Computed values

crystal	symmetry	system	method	remark	result
Ru6PtNi2	P-3m1	on the lattice of Fe6PtNi2	HSE	-	calculated E_gap 0.00 eV
Al3In3P2N3Sb	Pmm2	+1% (100) biaxial strain, out-of-plane dimension fixed	HSE	-	electronic density of states near the Fermi level (within about 0.4 eV) 0.161 states/eV per atom
xenon(II) chloride	I4/mmm	-	LDA	-	atomic volume 35.4 A^3/atom
EuCu4Sn2	I4/mcm	-	r²SCAN	-	atomic volume 18.1 A^3/atom
tantalum(IV) selenide	Fmm2	+1% equibiaxial strain in (010)	r2SCAN-L	-	electronic density of states near the Fermi level (within about 0.2 eV) 0.833 states/eV per atom; average Fermi velocity 2.494 10⁵ m/s
Mg2AgCl5	Cmcm	-	r²SCAN	-	electron band mass 0.48 m0
Zr2PdAuGa2	P3m1	P3m1 ordering, 25% unlike pairs	GGA-PBEsol	-	atomic volume 17.2 A^3/atom
DyMnSb2	P4/nmm	-	PET-OMat-S (machine-learned potential)	-	compression modulus 49 GPa
Ti2CrIr2NiAl2	P-4m2	-	r²SCAN	doubtful	electronic density of states near the Fermi level (within about 0.2 eV) 0.482 states/eV per atom; spin polarization ratio near the Fermi energy -12.17 %; arithmetic mean of the Voigt and Reuss shear moduli 82.03 GPa; aggregate Young's modulus Y (VRH) 216.0 GPa; elastic modulus C11 343.5 GPa; elastic modulus C12 72.96 GPa
BaYO6I	P312	-	SevenNet-0 (machine-learned potential)	-	arithmetic mean of the Voigt and Reuss shear moduli 30.19 GPa; aggregate Young's modulus Y (VRH) 79.12 GPa; elastic modulus C11 150.9 GPa; elastic modulus C12 83.99 GPa; elastic modulus C13 40.08 GPa; elastic modulus C33 69.47 GPa
Co3Ni2GeSi4	Amm2	-	GAM	-	electronic density of states near the Fermi level (within about 0.2 eV) 0.652 states/eV per atom
CaMgCo4	F-43m	-	N12	-	electronic density of states near the Fermi level (within about 0.2 eV) 1.383 states/eV per atom; spin polarization ratio near the Fermi energy -67.67 %; largest on-site spin moment 1.370 μ_B
LuInSc2Tl4Se8	C2/m	under 0.5 GPa	r²SCAN	-	atomic volume 26.8 A^3/atom
Li2MgSiTe4	I-4	-	PET-OMat-S (machine-learned potential)	-	compression modulus 26 GPa
TaAsP	P2/c	-	GGA-PBEsol	-	atomic volume 16.7 A^3/atom
Ge3Pb4C5	P3m1	-	GGA-PBEsol	-	calculated E_gap 0.00 eV
BaSiCl6	Fm-3m	-	HSE	doubtful	directionally averaged hole effective mass (harmonic mean) 2.948 m0
AgAu3Ge	C2/c	-	GGA-PBEsol	-	ρ 15.00 g cm⁻³; mean nearest-neighbour distance 2.836 angstrom; lattice parameter a 4.959 angstrom; cell parameter along the b axis 14.45 angstrom; c-axis length 4.968 angstrom; conventional-cell β 106.3 °
modified spinel dimagnesium silicate	-	+2.4% equibiaxial strain in (001)	r²SCAN	-	E(ε) − E(0) 11.67 meV/atom; average in-plane stress (tensile positive) 8.005 GPa
MgHfTe2	P6_3/mmc	-	HSE	-	calculated E_gap 0.00 eV
TiNi2	Fd-3m	-	MACE-MPA-0 (machine-learned potential)	-	longitudinal acoustic velocity (polycrystalline average) 6.282 km s⁻¹; aggregate shear-wave velocity VS 3.333 km s⁻¹; θD from the mean sound velocity 475.6 K
copper(II) hexafluorozirconate	I4/m	-	SevenNet-l3i5 (machine-learned potential)	-	E_form -2.89 eV/atom
AcCd2BiO6	R3	-3.6% equibiaxial strain in (0001)	mBJ	doubtful	directionally averaged hole effective mass (harmonic mean) 3.640 m0
KRb5Ag2Br4	C2/m	-1.5% strain applied along the [100] axis	r²SCAN	-	electron band mass 0.68 m0